Simulation summary

[r²SCAN] amorphous In-Ga-O with In:Ga = 2:1, In atom (bonded to 5 O; 3.63 Å from the defect) at an O vacancy holding two H (charge +2; as one H on metal and a hydroxyl; the missing O was bonded to 1 In and 2 Ga; nearest metals Ga at 2.0 Å, Ga at 2.1 Å, In at 2.4 Å, In at 3.0 Å and Ga at 3.7 Å) (remark: such values missed their lab check, which had only other elements; a learned potential made the glass): quadrupole coupling C_Q of ¹¹⁵In = -165 MHz, field-gradient asymmetry η = 0.86
[LAK on r2SCAN geometries] amorphous In-Zn-O with In:Zn = 2:1, In atom (bonded to 6 O at 2.08 to 2.29 Å), defect-free, quenched sample 3 (remark: such values missed their lab check, which had only other elements; a learned potential made the glass): quadrupole coupling C_Q of ¹¹⁵In = -151 MHz